Computed values

Si$_{3}$N$_{4}$, recoiling N atom, β-Si$_{3}$N$_{4}$-type, C3-axis site, 3 Si neighbours, 182-atom cell, 0 K, knock-on launched along four-index [-0.96 1 -0.04 0.97], 15° off the nearest bond, miss distance 0.5 Å to the Si atom 1.7 Å ahead, single run at 42.8 eV recoil energy
functional: PBEsol on r2SCAN geometries
remark: not checked against measurements
max. PE over trajectory frames (perfect lattice taken as zero): 32.01 eV

amorphous In-Ga-O with In:Ga = 1:2, O atom (bonded to 1 In and 2 Ga at 1.81 to 2.20 Å) (the lower in coupling of 2 such), defect-free, melt-quenched sample 6
functional: HSE06 on r2SCAN geometries
remark: such values missed their lab check; a learned potential made the glass
oxygen-17 quadrupolar coupling C_Q: 5.25 MHz